{"compound": "near-interface oxygen vacancy in a-HfO2/a-Al2O3", "system": "site with 1 Al and 2 Hf neighbors in amorphous HfO2, 1.7 Å away from interface 2", "method": "HISS", "remark": "one site in one model; the glass itself may hold the carrier; includes a wider rearrangement of the stack; the carrier is trapped on other atoms nearby; not converged with the cell's size; the same calculation in HSE06 missed its lab check", "thermodynamic charge-state transition energy (+1/0) measured from the valence band top of amorphous HfO2 [eV]": 5.58}
{"compound": "near-interfacial V_O defect with one H atom added, a-HfO2 on a-SiO2", "system": "d_int = 0.3 Å (in a-HfO2, from interface #1)", "method": "TASK", "remark": "one site in one model; one charge is only metastable; the passivant doesn't stay bonded at the defect; includes a wider rearrangement of the stack; the same calculation in HSE06 missed its lab check", "thermodynamic charge-state transition energy (+3/+2) measured from the valence band top of amorphous HfO2 [eV]": 5.91, "thermodynamic charge-state transition energy (+2/+1) measured from the valence band top of amorphous HfO2 [eV]": -1.82}